DFT results

r2SCAN+rVV10 predicts that a-Sn0.67Al0.33O1.83 (remark: a learned potential made the glass; this method failed its lab check; its conductivities tend to be low) has a thermal conductivity (Allen-Feldman, 100 K) of 0.420 W/mK, a thermal conductivity (Allen-Feldman, 150 K) of 0.596 W/mK, a thermal conductivity (Allen-Feldman, 200 K) of 0.726 W/mK, a thermal conductivity (Allen-Feldman, 250 K) of 0.821 W/mK, a thermal conductivity (Allen-Feldman, 400 K) of 0.976 W/mK and a thermal conductivity (Allen-Feldman, 500 K) of 1.02 W/mK.
r2SCAN+rVV10 gives a-Ta0.72Si0.28O2.36 (remark: a learned potential made the glass; this method failed its lab check; its conductivities tend to be low) a thermal conductivity (Allen-Feldman, 600 K) of 0.726 W/mK.
r2SCAN+rVV10 predicts that amorphous silicon-nitrogen-hydrogen (68 at.% Si, 12 at.% N and 20 at.% H, 2.341 g/cm3) (remark: a learned potential made the glass; this method failed its lab check; its conductivities tend to be low) has a thermal conductivity (Allen-Feldman, 600 K) of 0.711 W/mK.
r2SCAN+rVV10 gives amorphous In84Si16 oxide (remark: a learned potential made the glass; this method failed its lab check; its conductivities tend to be low) a thermal conductivity (Allen-Feldman, 600 K) of 0.800 W/mK.
r2SCAN+rVV10 gives a-La0.4Al0.38Ge0.22O1.61 (remark: a learned potential made the glass; this method failed its lab check; its conductivities tend to be low) a thermal conductivity (Allen-Feldman, 100 K) of 0.369 W/mK, a thermal conductivity (Allen-Feldman, 150 K) of 0.499 W/mK, a thermal conductivity (Allen-Feldman, 200 K) of 0.589 W/mK, a thermal conductivity (Allen-Feldman, 250 K) of 0.652 W/mK, a thermal conductivity (Allen-Feldman, 400 K) of 0.754 W/mK and a thermal conductivity (Allen-Feldman, 500 K) of 0.787 W/mK.
r2SCAN+rVV10 gives a-Zr0.75Al0.13Si0.12O1.94 (remark: a learned potential made the glass; this method failed its lab check; its conductivities tend to be low) a thermal conductivity (Allen-Feldman, 100 K) of 0.466 W/mK, a thermal conductivity (Allen-Feldman, 150 K) of 0.669 W/mK, a thermal conductivity (Allen-Feldman, 200 K) of 0.815 W/mK, a thermal conductivity (Allen-Feldman, 250 K) of 0.919 W/mK, a thermal conductivity (Allen-Feldman, 400 K) of 1.08 W/mK and a thermal conductivity (Allen-Feldman, 500 K) of 1.13 W/mK.
r2SCAN+rVV10 predicts that amorphous Si50Ge22Ti22Ba6 oxide (remark: a learned potential made the glass; this method failed its lab check; its conductivities tend to be low) has a thermal conductivity (Allen-Feldman, 600 K) of 0.823 W/mK.
r2SCAN+rVV10 gives a-Ge0.31Sb0.14Se0.55 (remark: a learned potential made the glass; this method failed its lab check; its conductivities tend to be low) a thermal conductivity (Allen-Feldman, 600 K) of 0.183 W/mK.
r2SCAN+rVV10 gives amorphous La35Al33Hf32 oxide (remark: a learned potential made the glass; this method failed its lab check; its conductivities tend to be low) a thermal conductivity (Allen-Feldman, 600 K) of 0.891 W/mK.
r2SCAN+rVV10 predicts that a-In0.61Zn0.24W0.15O1.6 (remark: a learned potential made the glass; this method failed its lab check; its conductivities tend to be low) has a thermal conductivity (Allen-Feldman, 600 K) of 0.824 W/mK.
r2SCAN+rVV10 gives a-Ti0.56Zr0.44O2 (remark: a learned potential made the glass; this method failed its lab check; its conductivities tend to be low) a thermal conductivity (Allen-Feldman, 100 K) of 0.508 W/mK, a thermal conductivity (Allen-Feldman, 150 K) of 0.754 W/mK, a thermal conductivity (Allen-Feldman, 200 K) of 0.934 W/mK, a thermal conductivity (Allen-Feldman, 250 K) of 1.06 W/mK, a thermal conductivity (Allen-Feldman, 400 K) of 1.26 W/mK and a thermal conductivity (Allen-Feldman, 500 K) of 1.32 W/mK.
r2SCAN+rVV10 gives a-Al0.68Mg0.23Si0.09O1.43 (remark: a learned potential made the glass; this method failed its lab check; its conductivities tend to be low) a thermal conductivity (Allen-Feldman, 600 K) of 1.76 W/mK.
r2SCAN+rVV10 gives a-Al0.78Hf0.16Ta0.06O1.64 (remark: a learned potential made the glass; this method failed its lab check; its conductivities tend to be low) a thermal conductivity (Allen-Feldman, 600 K) of 1.43 W/mK.
r2SCAN+rVV10 gives a-In0.55Ge0.21Sn0.14W0.1O1.82 (remark: a learned potential made the glass; this method failed its lab check; its conductivities tend to be low) a thermal conductivity (Allen-Feldman, 600 K) of 0.736 W/mK.
r2SCAN+rVV10 gives amorphous hafnium aluminum oxynitride (Al/(Hf+Al) = 0.07, N/(N+O) = 0.31) (remark: a learned potential made the glass; this method failed its lab check; its conductivities tend to be low) a thermal conductivity (Allen-Feldman, 100 K) of 0.412 W/mK, a thermal conductivity (Allen-Feldman, 150 K) of 0.563 W/mK, a thermal conductivity (Allen-Feldman, 200 K) of 0.682 W/mK, a thermal conductivity (Allen-Feldman, 250 K) of 0.771 W/mK, a thermal conductivity (Allen-Feldman, 400 K) of 0.918 W/mK and a thermal conductivity (Allen-Feldman, 500 K) of 0.964 W/mK.
r2SCAN+rVV10 gives a-Sb0.26Se0.37S0.37 (remark: a learned potential made the glass; this method failed its lab check; its conductivities tend to be low) a thermal conductivity (Allen-Feldman, 600 K) of 0.154 W/mK.
r2SCAN+rVV10 gives a-Ti0.33Pb0.28Nb0.2Si0.19O1.82 (remark: a learned potential made the glass; the cells have voids; this method failed its lab check; its conductivities tend to be low) a thermal conductivity (Allen-Feldman, 600 K) of 0.752 W/mK.
r2SCAN+rVV10 predicts that a-Ta0.85La0.15O2.35 (remark: a learned potential made the glass; this method failed its lab check; its conductivities tend to be low) has a thermal conductivity (Allen-Feldman, 100 K) of 0.349 W/mK, a thermal conductivity (Allen-Feldman, 150 K) of 0.460 W/mK, a thermal conductivity (Allen-Feldman, 200 K) of 0.540 W/mK, a thermal conductivity (Allen-Feldman, 250 K) of 0.599 W/mK, a thermal conductivity (Allen-Feldman, 400 K) of 0.701 W/mK and a thermal conductivity (Allen-Feldman, 500 K) of 0.735 W/mK.
r2SCAN+rVV10 predicts that amorphous Ge40Sb29Se31 (remark: a learned potential made the glass; this method failed its lab check; its conductivities tend to be low) has a thermal conductivity (Allen-Feldman, 100 K) of 0.167 W/mK, a thermal conductivity (Allen-Feldman, 150 K) of 0.177 W/mK, a thermal conductivity (Allen-Feldman, 200 K) of 0.181 W/mK, a thermal conductivity (Allen-Feldman, 250 K) of 0.183 W/mK, a thermal conductivity (Allen-Feldman, 400 K) of 0.185 W/mK and a thermal conductivity (Allen-Feldman, 500 K) of 0.186 W/mK.
r2SCAN+rVV10 predicts that amorphous Zr70La30 oxynitride with 20% N (remark: a learned potential made the glass; this method failed its lab check; its conductivities tend to be low) has a thermal conductivity (Allen-Feldman, 100 K) of 0.441 W/mK, a thermal conductivity (Allen-Feldman, 150 K) of 0.608 W/mK, a thermal conductivity (Allen-Feldman, 200 K) of 0.724 W/mK, a thermal conductivity (Allen-Feldman, 250 K) of 0.804 W/mK, a thermal conductivity (Allen-Feldman, 400 K) of 0.926 W/mK and a thermal conductivity (Allen-Feldman, 500 K) of 0.961 W/mK.
r2SCAN+rVV10 predicts that a-Zr0.77Y0.23O1.89 (remark: a learned potential made the glass; this method failed its lab check; its conductivities tend to be low) has a thermal conductivity (Allen-Feldman, 600 K) of 1.14 W/mK.
r2SCAN+rVV10 predicts that a-In0.56Si0.25Sn0.11Zn0.08O1.64 (remark: a learned potential made the glass; this method failed its lab check; its conductivities tend to be low) has a thermal conductivity (Allen-Feldman, 600 K) of 0.728 W/mK.
r2SCAN+rVV10 gives a-As0.17Te0.83 (remark: a learned potential made the glass; this method failed its lab check; its conductivities tend to be low) a thermal conductivity (Allen-Feldman, 600 K) of 0.132 W/mK.
r2SCAN+rVV10 predicts that amorphous Zr54Hf46 oxide (remark: a learned potential made the glass; this method failed its lab check; its conductivities tend to be low) has a thermal conductivity (Allen-Feldman, 600 K) of 1.03 W/mK.